HfSeBr<sub>2</sub> (space group R3m) by MACE-MPA-0 (machine-learned potential) (remark: doubtful: the cell is unstable against strain in DFT) → C11 16.13 GPa, C12 69.25 GPa, C13 17.81 GPa, C33 15.34 GPa, C44 11.99 GPa